PET-MAD-S 1.6 (machine-learned potential) gives Fr2MgS2 [#72] an E_f of -1.44 eV per atom.